First-principles data

Ba2 O6 Pb1 Sn1 (space group C2/m) (ε_[100] = -1%, uniaxial) was studied in DFT-PBEsol, where its theoretical minimum direct band gap equals 0.632 eV. Cs4 Na4 Po1 Te3 (space group I4mm) was studied in DFT-PBEsol, where its theoretical minimum direct band gap equals 1.931 eV.